When Cu2AlGaO4 in R-3m is calculated with MACE-MPA-0+D3(BJ) (machine-learned potential), the G_VRH is 65.41 GPa, the Hill-averaged Young's modulus is 173.0 GPa, the elastic modulus C11 is 247.7 GPa, the elastic modulus C12 is 84.64 GPa, the elastic modulus C13 is 94.91 GPa and the elastic modulus C33 is 480.2 GPa.

When Lu2AsSb in R-3m is calculated with SevenNet-l3i5 (machine-learned potential), the G_VRH is 35.19 GPa, the Hill-averaged Young's modulus is 90.78 GPa, the elastic modulus C11 is 112.3 GPa, the elastic modulus C12 is 41.26 GPa, the elastic modulus C13 is 58.43 GPa and the elastic modulus C33 is 108.1 GPa.

We ran r2SCAN meta-GGA on Mn4Se3S in P-43m (remark: not the ground state) and found that its G_VRH is 15.00 GPa, its Hill-averaged Young's modulus is 41.44 GPa, its elastic modulus C11 is 69.95 GPa, its elastic modulus C12 is 52.46 GPa, its elastic modulus C44 is 21.53 GPa and its maximum site-projected spin moment is 4.392 μB.

When Sc5C in R-3m is calculated with MACE-MPA-0 (machine-learned potential), the G_VRH is 34.33 GPa, the Hill-averaged Young's modulus is 85.93 GPa, the elastic modulus C11 is 137.1 GPa, the elastic modulus C12 is 43.33 GPa, the elastic modulus C13 is 23.51 GPa and the elastic modulus C33 is 84.62 GPa.

When Ca3CePd4 in P4/mmm is calculated with MACE-MPA-0 (machine-learned potential), the G_VRH is 22.27 GPa, the Hill-averaged Young's modulus is 59.10 GPa, the elastic modulus C11 is 86.17 GPa, the elastic modulus C12 is 42.03 GPa, the elastic modulus C13 is 42.92 GPa and the elastic modulus C33 is 85.03 GPa.

We ran PET-OMat-S (machine-learned potential) on NbV2Pb6 in C222 and found that its G_VRH is 16.58 GPa, its Hill-averaged Young's modulus is 43.73 GPa, its Voigt-Reuss-Hill Poisson ratio ν_VRH is 0.319, its longitudinal sound speed in the polycrystalline material is 2.395 km s⁻¹, its transverse elastic wave velocity in the polycrystal is 1.234 km s⁻¹ and its Debye temperature (elastic) is 141.9 K.

We ran PET-OMat-S (machine-learned potential) on Sc4AgNi2Hg in R-3m and found that its G_VRH is 24.49 GPa, its Hill-averaged Young's modulus is 67.34 GPa, its elastic modulus C11 is 127.6 GPa, its elastic modulus C12 is 74.63 GPa, its elastic modulus C13 is 69.50 GPa and its elastic modulus C33 is 126.4 GPa.

We ran r2SCAN meta-GGA on BeCd3Se2Te2 in Pmm2 and found that its G_VRH is 18.13 GPa, its Hill-averaged Young's modulus is 48.57 GPa, its Voigt-Reuss-Hill Poisson ratio ν_VRH is 0.339, its longitudinal sound speed in the polycrystalline material is 3.679 km s⁻¹ and its transverse elastic wave velocity in the polycrystal is 1.815 km s⁻¹.

When MnFe6Ni in Pmm2 is calculated with PET-OMat-S (machine-learned potential), the G_VRH is 73.64 GPa, the Hill-averaged Young's modulus is 185.3 GPa, the Voigt-Reuss-Hill Poisson ratio ν_VRH is 0.258, the longitudinal sound speed in the polycrystalline material is 5.269 km s⁻¹, the transverse elastic wave velocity in the polycrystal is 3.009 km s⁻¹ and the Debye temperature (elastic) is 441.6 K.

When In4GeP2Te in I-42m is calculated with DFT (PBEsol), the G_VRH is 24.20 GPa, the Hill-averaged Young's modulus is 62.93 GPa, the elastic modulus C11 is 73.77 GPa, the elastic modulus C12 is 42.66 GPa, the elastic modulus C13 is 41.18 GPa and the elastic modulus C33 is 75.55 GPa.

We ran r2SCAN meta-GGA on RuCo2NiAl2 in P3m1 (remark: doubtful) and found that its G_VRH is 100.5 GPa, its Hill-averaged Young's modulus is 257.6 GPa, its elastic modulus C11 is 365.1 GPa, its elastic modulus C12 is 127.7 GPa, its elastic modulus C13 is 93.60 GPa and its elastic modulus C33 is 407.5 GPa.

We ran PET-MAD-S 1.6 (machine-learned potential) on HfTiNbSn in P4mm and found that its G_VRH is 34.11 GPa, its Hill-averaged Young's modulus is 93.31 GPa, its elastic modulus C11 is 137.2 GPa, its elastic modulus C12 is 123.5 GPa, its elastic modulus C13 is 84.81 GPa and its elastic modulus C33 is 198.3 GPa.

When MnFe4Co15 in P4/mmm is calculated with PET-OMat-S (machine-learned potential), the G_VRH is 77.95 GPa, the Hill-averaged Young's modulus is 198.0 GPa, the elastic modulus C11 is 195.1 GPa, the elastic modulus C12 is 116.1 GPa, the elastic modulus C13 is 116.9 GPa and the elastic modulus C33 is 200.7 GPa.

When Ta3Mo5 in Imm2 is calculated with PET-OMAD-S (machine-learned potential), the G_VRH is 78.47 GPa, the Hill-averaged Young's modulus is 211.3 GPa, the Voigt-Reuss-Hill Poisson ratio ν_VRH is 0.347, the longitudinal sound speed in the polycrystalline material is 5.035 km s⁻¹, the transverse elastic wave velocity in the polycrystal is 2.439 km s⁻¹ and the Debye temperature (elastic) is 323.2 K.

We ran PET-OMat-S (machine-learned potential) on CsRbSrH4 in Cmcm (on the lattice of CsRbCaH4) and found that its G_VRH is 14.06 GPa, its Hill-averaged Young's modulus is 35.29 GPa, its Voigt-Reuss-Hill Poisson ratio ν_VRH is 0.255, its longitudinal sound speed in the polycrystalline material is 3.629 km s⁻¹, its transverse elastic wave velocity in the polycrystal is 2.083 km s⁻¹ and its Debye temperature (elastic) is 243.3 K.

We ran SevenNet-0 (machine-learned potential) on Ir3RuSe8 in R-3 and found that its G_VRH is 26.59 GPa, its Hill-averaged Young's modulus is 74.60 GPa, its elastic modulus C11 is 160.6 GPa, its elastic modulus C12 is 107.2 GPa, its elastic modulus C13 is 112.6 GPa and its elastic modulus C33 is 168.6 GPa.